r2SCAN+rVV10 run on Ce4O4Br3Cl in Amm2 finished: theoretical VBM–CBM gap = 0.45 eV